First-principles data

## Rb2Te2Zn (Ibam), P_Te, substitution level 1/12
PBEsol+D3 results
remark: doubtful: it includes the strain energy of another functional's geometry
substitution energy: 2.00 eV

## Al4CuRu3 (P4/mmm), neutral V_Ru (site 3 of 3), 32-atom supercell
HSE06 results
DOS near EF (about ±0.4 eV): 0.229 states/eV per atom